With DFT-PBE, we obtain for orthorhombic triiron boride a formation energy of -0.2 eV/atom.